bare Ge(100), with buckled dimers (p(2×2)), surface Ge atom (bonded to 3 Ge, and to Al of the adsorbate; 0.3 Å below the adsorbate-free surface's top heavy atom; one of 2 alike) beside the adsorbed product of the step AlMe2* → AlMe* + Me* (earlier: AlMe3 monomer dissociates at its bond to Me), coverage 0.78 per nm² by PBEsol ΔSCF on r²SCAN+rVV10 geometries (remark: its lab check passed, but had no case like this; a 3p hole stands in for the 3d one; the product may have lower forms) → Ge 3d5/2 core ionization energy (relative to the vacuum level of the surface with no adsorbate, calibrated using one experimental peak) 33.53 eV, Ge 3d5/2 chemical shift referenced to the substrate's own Ge 3d5/2 line -0.30 eV